Calculated properties

r2SCAN gives KPrO₂ in R3̄m a B_0 of 75 GPa.
r²SCAN+rVV10 gives Sr₄Pd in I4/mmm an imaginary dielectric function ε_2 (interband only) at 3 eV of 2.7 and an imaginary dielectric function ε_2 (interband only) at 5 eV of 1.3.
r2SCAN predicts that Sc₄Pt₃Cu in Pm has a ΔH_f of -1.07 eV/atom.
r2SCAN gives MnZn₂Ga in I4/mmm a wavelength of the reflectance dip of 670 nm and a reflectivity at the dip wavelength of 49 %.
r²SCAN+U+rVV10 shifted to the HSE06 gap gives KBiVBr6 in P-31c a zero-frequency electronic refractive index of 1.99, an ε_inf of 3.94, a refractive index at a wavelength of 589 nm of 2.07, a long-wavelength Δn of 0.068, a birefringence (λ = 589 nm) of 0.087 and a V_d of 15.
r²SCAN+rVV10 predicts that Y2MnTe4 in Fd-3m has a Mn-projected spin moment magnitude from a calculation with spin-orbit coupling of 4.40 μB.
r²SCAN+rVV10 shifted to the HSE06 gap predicts that C8H10CoN4O6S2 in P-1 has a zero-frequency electronic refractive index of 1.81, an ε_inf of 3.29, a refractive index at a wavelength of 589 nm of 1.85, a long-wavelength Δn of 0.407, a birefringence (λ = 589 nm) of 0.446 and a V_d of 29.
r2SCAN gives Sc₂Cu₆Zn in P3̄m1 an imaginary dielectric function ε_2 (interband only) at 3 eV of 10 and an imaginary dielectric function ε_2 (interband only) at 5 eV of 6.0.
r²SCAN+rVV10 predicts that C₂₆H₃₆N₂O₄ in P1̄ has a conduction-band effective mass at 15° from [011̄] of 10 m0, an effective mass m_n* for electrons 8° away from the a axis of 45 m0 and a conduction-band effective mass at 26° from [011] of 48 m0.
r2SCAN predicts that Sr2PdZnN in P21/m has a B_0 of 50 GPa.
r²SCAN+rVV10 gives rock-salt RbBr a CBM effective mass of 0.38 m0.
r2SCAN predicts that Ca₂Ag₃Al in Fmmm has an unscreened Drude plasma energy of 4.71 eV, a smallest principal Drude plasma energy ħω_p of 4.42 eV, a lowest volume plasmon energy E_p of 1.66 eV, an energy width of the transparent range above the plasmon of 0.00 eV, a −Re(ε)/Im(ε) at a wavelength of 633 nm of 1.1 and a solar absorptivity of the opaque material of 26 %.
r2SCAN gives SrZr(PO₄)₂ in P3̄m1 a m*_DOS (electrons) of 0.93 m0, an effective density of states in the conduction band at 300 K of 2.3e+19 cm^-3, an energy separation between the two lowest conduction bands of 0.52 eV, an effective hole mass of 7.5 m0, a DOS effective mass m*_DOS (holes) of 7.3 m0 and a 300 K effective density of valence-band states N_V of 5e+20 cm^-3.
r2SCAN predicts that ordered Ga₀.₁₂₅Al₀.₈₇₅ in Fm3̄m has a Drude plasma frequency of 11.06 eV, a Fermi-surface rms average of v_F of 14.1 ×10⁵ m/s and a product of resistivity and mean free path of 5.99 ×10⁻¹⁶ Ω m².
r2SCAN predicts that Pd₁₄AgSn in P4/mmm has a ΔH_f of -0.14 eV/atom.
r2SCAN gives Na3Pu3SnS8 in R-3m a Pu magnetic moment of 4.70 μB and a Sn magnetic moment of 0.04 μB.
r2SCAN gives Mg₃Ni₂Si₄ in C2/m a CIE L* of 75, an a* coordinate in CIELAB color space of 2, a colour coordinate b* of -5 and a CIELAB chroma of 6.
r2SCAN predicts that Y₄SiAsSe₂ in P2/m has a reflectivity (450 nm) of 30 %, a reflectivity (550 nm) of 31 %, a reflectivity (633 nm) of 32 % and a reflectivity (650 nm) of 33 %.
r²SCAN with spin–orbit coupling predicts that ordered Sn₀.₈Ge₀.₂Te in R3̄m has an electronic band gap at the r2SCAN+SOC level of 0.09 eV.
r²SCAN+rVV10 gives SiCl2 in C2/c a ΔH_f of -1.16 eV/atom.
r²SCAN+rVV10 predicts that HgGaBr in P3m1 has an average partial charge on mercury by Bader partitioning of -0.02 e, an average partial charge on gallium by Bader partitioning of 0.62 e and an average partial charge on bromine by Bader partitioning of -0.59 e.
r2SCAN gives ordered Cr₂Sn₀.₅Ge₀.₅C in P6̄m2 a mass density of 6.85 g/cm3.
r2SCAN predicts that HfZr₂Se₄ in C2/m has an average partial charge on hafnium by Bader partitioning of 1.82 e, an average partial charge on zirconium by Bader partitioning of 1.54 e and an average partial charge on selenium by Bader partitioning of -1.22 e.
r2SCAN predicts that ordered V₅Ge₁.₅Si₁.₅ in Fmm2 has a G of 123 GPa, a Young's modulus E of 292 GPa, a Poisson's coefficient ν of 0.19, a mass density of 6.31 g/cm3, a bulk modulus B of 156 GPa and a universal anisotropy index A^U of 0.13.